Calculated properties

| Formula | Space group | Case | Method | Remark | Result |
|---|---|---|---|---|---|
| orthorhombic Ba2PtAu | Amm2 | at 3 GPa | DFT-r2SCAN | - | lowest optical phonon at the zone centre (negative if imaginary) 51.90 cm⁻¹ |
| trigonal Ge2BO3Br | P321 | - | DFT-PBEsol | - | lowest optical phonon at the zone centre (negative if imaginary) 74.55 cm⁻¹; mean electronic relative permittivity 5.203; mean lattice thermal conductivity at 300 K 1.395 W/(m K); lattice thermal conductivity across the c axis at 300 K 1.552 W/(m K); lattice thermal conductivity along the c axis at 300 K 1.081 W/(m K); mean lattice thermal conductivity at 300 K with a single isotope of each element 1.415 W/(m K) |
| tetragonal CsLiI2 | P4/nmm | +3% uniaxial strain along [001] | DFT-r2SCAN | - | lowest optical phonon at the zone centre (negative if imaginary) 21.68 cm⁻¹; mean electronic relative permittivity 2.976; long-wavelength refractive index (mean over directions) 1.725; birefringence (extraordinary less ordinary index) -0.044 |
| tetragonal MgNiO2 | I4_1/amd | -1% biaxial strain in the (001) plane | DFT-HSE06 | not the ground state | lowest optical phonon at the zone centre (negative if imaginary) 205.5 cm⁻¹ |